Calculated properties

revTPSS gives K2AgAuZrTe4 in C222, No. 21 an excess enthalpy over a mechanical mixture of C222 K2Ag2ZrTe4 and C222 K2Au2ZrTe4 of 0.647 meV/atom.